Simulation summary

rhombohedral Sc3Ti4WN8 (R-3m) / r2SCAN meta-GGA / formation energy per atom: -1.81 eV/atom